Calculated properties

When Sr2Sb2O7 (C2/m) is calculated with hybrid DFT (HSE06), the mean distance from the Sb site to its 4 nearest neighbours is 1.896 Å.
When InSbSe2 (C2/m) is calculated with DFT (r2SCAN), the mean distance from the Sb site to its 4 nearest neighbours is 2.964 Å.